We ran DFT-r2SCAN on As on Si's site in beta-Si3N4 (P63/m) (charge -3, As relaxed off the site, like an interstitial beside a vacancy) and found that its distance r(As–N) to the 3rd nearest of the N atoms adjacent to As or to its site before relaxation is 2.87 angstrom, its As–N bond-stretching force constant (3rd closest N atom among the neighbours of As and of its original site) is 1.7 eV/Å², its 4th shortest As···N contact distance among N atoms adjacent to As or to its initial position is 3.69 angstrom and its As–N stretching force constant for the 4th nearest N among the neighbors of As and of its initial site is -0.4 eV/Å².